Calculated properties

1. La3Rh3SnSb2 [Amm2]: DFT-r2SCAN (remark: doubtful: it includes the strain energy of another functional's geometry) energy of mixing from LaRhSn and LaRhSb in the P-62m structure -25.11 meV/atom